compound	symmetry	method	C13 [GPa]	C33 [GPa]	C44 [GPa]	Voigt-Reuss-Hill Poisson ratio ν_VRH	vL (polycrystal) [km/s]	polycrystalline shear wave velocity [km/s]
ordered CsCaP0.5As0.5	P4mm	GGA-PBEsol	15.00	35.99	7.15	0.277	3.291	1.828